First-principles data

NaYCdF6 (space group P3) was studied in r2SCAN, where its in-plane (ab) electron effective mass equals 0.64 m0 and its m<sub>e</sub>* along c equals 0.55 m0. Ag<sub>2</sub>CuF<sub>6</sub>Pd (space group P2<sub>1</sub>/c) was studied in r2SCAN, where its electron effective mass along b equals 1.9 m0 and its effective electron mass in the a direction equals 7.5 m0. Within r2SCAN, PbC4O4 (space group I41/amd) is found to have an in-plane (ab) electron effective mass of 2.3 m0 and a m<sub>e</sub>* along c of 0.71 m0. Within r2SCAN, IrO<sub>4</sub>Rb<sub>2</sub>Tl (space group I-4m2) is found to have an in-plane (ab) electron effective mass of 1.4 m0 and a m<sub>e</sub>* along c of 4.6 m0. PbZrO3 (space group Imma) was studied in r2SCAN, where its electron effective mass along b equals 0.23 m0, its effective electron mass in the a direction equals 0.44 m0 and its m<sub>e</sub>* along c equals 0.50 m0. Within r2SCAN, Cd2ZnTeO6 (space group R3) is found to have an in-plane (ab) electron effective mass of 0.22 m0 and a m<sub>e</sub>* along c of 0.23 m0. H<sub>2</sub>O<sub>4</sub>Se (space group P2<sub>1</sub>2<sub>1</sub>2<sub>1</sub>) was studied in r2SCAN+rVV10, where its effective electron mass in the a direction equals 0.60 m0, its electron effective mass along b equals 0.60 m0 and its m<sub>e</sub>* along c equals 0.70 m0. Within r2SCAN, Tl2CdF4 (space group I4/mmm) is found to have an in-plane (ab) electron effective mass of 0.52 m0 and a m<sub>e</sub>* along c of 0.71 m0. Gd2W3O12 (space group Pbcn) was studied in r2SCAN, where its m<sub>e</sub>* along c equals 1.8 m0, its electron effective mass along b equals 2.1 m0 and its effective electron mass in the a direction equals 6.9 m0. Within r2SCAN+rVV10, BaSe<sub>6</sub>Ta<sub>2</sub> (space group P-31m) is found to have an in-plane (ab) electron effective mass of 1.4 m0 and a m<sub>e</sub>* along c of 3.6 m0. Within r2SCAN, AgLi<sub>5</sub>S<sub>3</sub> (space group C2/c) is found to have an effective electron mass at 8° to the c direction of 0.31 m0 and an effective mass of electrons in the plane perpendicular to that direction of 0.40 m0. Ca<sub>11</sub>InSb<sub>9</sub> (space group Iba2) was studied in r2SCAN+rVV10, where its electron effective mass along b equals 0.81 m0, its m<sub>e</sub>* along c equals 1.5 m0 and its effective electron mass in the a direction equals 6.6 m0.